mTASK predicts that monoclinic SnSi5As8 (space group Pm) has an electronic density of states near the Fermi level (within about 0.4 eV) of 0.112 states/eV per atom.
DFT-r2SCAN predicts that monoclinic Ca4YScSe6 (space group C2/m) has an electronic density of states near the Fermi level (within about 0.4 eV) of 0.379 states/eV per atom.